Simulation summary

amorphous Zr₀.₅₄Hf₀.₂₇Ti₀.₁₉O₂ by r²SCAN (remark: a learned potential made the glass) -> static dielectric constant 22.0
amorphous Se₆₁Si₃₃Te₆ by r2SCAN with HSE06's shift (remark: a learned potential made the glass; this method failed a lab check: Tauc gap, between like materials) -> computed Tauc gap 2.35 eV
amorphous ZrO₂-HfO₂-Ta₂O₅ (31.6 mol% HfO₂ and 13 mol% Ta₂O₅, balance ZrO₂) by r2SCAN with HSE06's shift (remark: a learned potential made the glass) -> computed Tauc gap 4.85 eV, refractive index at 633 nm 2.165
amorphous Si₀.₈₁Al₀.₁B₀.₀₉OxNy (N/(N+O) = 0.75) by r2SCAN with HSE06's shift (remark: a learned potential made the glass) -> computed Tauc gap 4.94 eV, refractive index at 633 nm 1.912
amorphous Hf₀.₉₂Al₀.₀₈OxNy (N/(N+O) = 0.49) by r2SCAN+rVV10 (remark: a learned potential made the glass) -> density 9.742 g/cm³, Young's modulus 165 GPa, mean coordination of the cations 5.78, mean bond length 2.119 Å, formation energy -2.68 eV/atom
amorphous As35Ge31Se34 by r2SCAN with HSE06's shift (remark: a learned potential made the glass; this method failed a lab check: Tauc gap, between like materials) -> computed Tauc gap 0.846 eV
amorphous Ta₂O₅-Ga₂O₃-GeO₂-ZrO₂ (26.6 mol% GeO₂, 17.2 mol% ZrO₂ and 14.8 mol% Ga₂O₃, balance Ta₂O₅) by r2SCAN+rVV10 (remark: a learned potential made the glass) -> density 6.266 g/cm³, Young's modulus 86.4 GPa, mean coordination of the cations 5.28, mean bond length 1.942 Å, formation energy -2.71 eV/atom
amorphous In₂O₃-SiO₂-Ga₂O₃ (36.1 mol% SiO₂ and 5.7 mol% Ga₂O₃, balance In₂O₃) by r2SCAN with HSE06's shift (remark: a learned potential made the glass) -> refractive index at 633 nm 1.946
amorphous As₃₇Se₆₃ by r2SCAN with HSE06's shift (remark: a learned potential made the glass) -> refractive index at 1550 nm 2.799
amorphous In46Ge23Sn17Zn14 oxide by r²SCAN (remark: a learned potential made the glass) -> static dielectric constant 14.9
amorphous Al₂O₃-K₂O-SiO₂-SrO (24.8 mol% SiO₂, 20.2 mol% SrO and 19.4 mol% K₂O, balance Al₂O₃) by r²SCAN (remark: a learned potential made the glass) -> static dielectric constant 7.75
amorphous As₃₂Se₅₈Te₁₀ by r2SCAN+rVV10 (remark: a learned potential made the glass) -> density 4.596 g/cm³, Young's modulus 16.7 GPa, mean coordination 2.35, mean bond length 2.462 Å, formation energy -0.00857 eV/atom
amorphous SiLaTiOx (Si:La:Ti = 83:12:5) by r²SCAN (remark: a learned potential made the glass) -> static dielectric constant 6.19
amorphous In₂O₃-Ga₂O₃-SnO₂-ZnO (27 mol% ZnO, 23.4 mol% In₂O₃ and 18.4 mol% Ga₂O₃, balance SnO₂) by r2SCAN with HSE06's shift (remark: a learned potential made the glass) -> refractive index at 633 nm 2.056
amorphous Ge21Si6Se52Te21 by r2SCAN with HSE06's shift (remark: a learned potential made the glass; this method failed a lab check: Tauc gap, between like materials) -> computed Tauc gap 1.27 eV
amorphous As₁₂Ge₁₅In₇Se₆₆ by r2SCAN with HSE06's shift (remark: a learned potential made the glass) -> refractive index at 1550 nm 2.538
amorphous Ge54Ti46 oxide by r2SCAN+rVV10 (remark: a learned potential made the glass) -> density 3.833 g/cm³, Young's modulus 71.4 GPa, mean coordination of the cations 4.64, mean bond length 1.829 Å, formation energy -2.42 eV/atom
amorphous Al₀.₆Y₀.₂₆Si₀.₁₄OxNy (N/(N+O) = 0.32) by r²SCAN (remark: a learned potential made the glass) -> static dielectric constant 12.3
B₂₅Co₃₄Fe₄₁ glass by r²SCAN (remark: a learned potential made the glass) -> density 7.656 g/cm³, mean coordination 12.1, mean bond length 2.416 Å, formation energy -0.0116 eV/atom
amorphous Ge₂₇Se₃₉Te₃₄ by r2SCAN+rVV10 (remark: a learned potential made the glass) -> density 4.788 g/cm³, Young's modulus 17.8 GPa, mean coordination 2.56, mean bond length 2.510 Å, formation energy -0.0808 eV/atom
B₁₃Cr₉Fe₇₈ glass by r²SCAN (remark: a learned potential made the glass) -> density 7.337 g/cm³, mean coordination 12.4, mean bond length 2.529 Å, formation energy 0.117 eV/atom
amorphous P₂O₅/Al₂O₃-doped SiO₂ (13.5 mol% P₂O₅ and 3.5 mol% Al₂O₃) by r2SCAN with HSE06's shift (remark: a learned potential made the glass) -> computed Tauc gap 7.68 eV, refractive index at 633 nm 1.487
amorphous Al37B37Si26 oxide by r2SCAN+rVV10 (remark: a learned potential made the glass) -> density 2.352 g/cm³, Young's modulus 59.1 GPa, mean coordination of the cations 3.72, mean bond length 1.612 Å, formation energy -2.85 eV/atom
amorphous In₂O₃-SnO₂-ZrO₂-ZnO (25.6 mol% SnO₂, 15 mol% ZrO₂ and 9 mol% ZnO, balance In₂O₃) by r2SCAN with HSE06's shift (remark: a learned potential made the glass) -> refractive index at 633 nm 2.110
amorphous Zr₀.₅₆Hf₀.₄₄O₂ by r²SCAN (remark: a learned potential made the glass) -> static dielectric constant 21.9
amorphous HfO₂/Ga₂O₃-doped SnO₂ (13.2 mol% HfO₂ and 9.9 mol% Ga₂O₃) by r2SCAN+rVV10 (remark: a learned potential made the glass) -> density 6.862 g/cm³, Young's modulus 130 GPa, mean coordination of the cations 5.84, mean bond length 2.052 Å, formation energy -2.02 eV/atom
amorphous La₂O₃-doped HfO₂ (24.2 mol% La₂O₃) by r2SCAN+rVV10 (remark: a learned potential made the glass) -> density 8.050 g/cm³, Young's modulus 108 GPa, mean coordination of the cations 6.48, mean bond length 2.264 Å, formation energy -3.75 eV/atom
amorphous Zn69Sn31 oxide by r2SCAN with HSE06's shift (remark: a learned potential made the glass) -> refractive index at 633 nm 2.065
amorphous Hf₀.₇₇La₀.₁₅Zr₀.₀₈O₁.₉₂₅ by r²SCAN (remark: a learned potential made the glass) -> static dielectric constant 19.4
amorphous ZrO₂-HfO₂-BaO (34 mol% HfO₂ and 7 mol% BaO, balance ZrO₂) by r2SCAN with HSE06's shift (remark: a learned potential made the glass) -> computed Tauc gap 5.21 eV, refractive index at 633 nm 2.102
amorphous Ta₂O₅-La₂O₃ (42 mol% La₂O₃, balance Ta₂O₅) by r2SCAN+rVV10 (remark: a learned potential made the glass) -> density 7.328 g/cm³, Young's modulus 89.3 GPa, mean coordination of the cations 6.54, mean bond length 2.231 Å, formation energy -3.39 eV/atom
amorphous Ta₂O₅-HfO₂ (35.1 mol% Ta₂O₅, balance HfO₂) by r2SCAN with HSE06's shift (remark: a learned potential made the glass) -> computed Tauc gap 4.80 eV, refractive index at 633 nm 2.107